Computed values

Task: estimate the PBEsol on rescaled r2SCAN geometries result for the V_Al–Br complex in Al₃Sc (scandium trialuminide) [Pm3̄m] (remark: not checked against measurements).
Answer: log10 of the vacancies per host atom needed to trap half of the Br (100 °C) -54.1, log10 of the vacancies per host atom needed to trap half of the Br (400 °C) -30.1 and log10 of the vacancies per host atom needed to trap half of the Br (800 °C) -18.9

Q: What does RPBE on rescaled r2SCAN geometries give for the V_Os–Br complex in OsAl [Pm3̄m] (remark: not checked against measurements; the small cell strains the interstitial, raising its energy)?
A: The log10 of the vacancies per host atom needed to trap half of the Br (100 °C) is -78.3, the log10 of the vacancies per host atom needed to trap half of the Br (400 °C) is -43.8 and the log10 of the vacancies per host atom needed to trap half of the Br (800 °C) is -27.9.

Task: estimate the RPBE on rescaled r2SCAN geometries result for the V_Si–Br complex in CoSi (cobalt monosilicide) [P2₁3] (remark: not checked against measurements; the small cell strains the interstitial, raising its energy).
Answer: log10 of the vacancies per host atom needed to trap half of the Br (100 °C) -100.0, log10 of the vacancies per host atom needed to trap half of the Br (400 °C) -55.5 and log10 of the vacancies per host atom needed to trap half of the Br (800 °C) -34.8